Computed values

According to DFT (r2SCAN), Ga₄In₂As₅Sb (P3m1) (-1% strain applied along the [112̄0] axis) has a strain energy per atom of 0.788 meV/atom and a uniaxial stress (+ tensile, − compressive) of -0.952 GPa. At the r2SCAN+rVV10 level, a sheet of MoNbS₃Se (-0.75% uniaxial strain along the shortest lattice vector) shows an average DOS within approximately ±0.2 eV of the Fermi level of 0.426 states/eV per atom.